DFT results

crystal, symmetry, case, theory, vacuum work function [eV]
In3Se2S2, C2/m, "(110) surface, 11.1 Å film", LDA, 5.3